Formula, Case, Theory, Remark, Segregation energy from the same sort of site in bulk TiSi2 (negative if bound) (most stable site) [eV]
Zn substituting for Ti at the (113) twin boundary in C54 TiSi2, "1.4 solute atoms per nm², with a the shortest axis and c the longest", RPBE, not checked against measurements, -1.53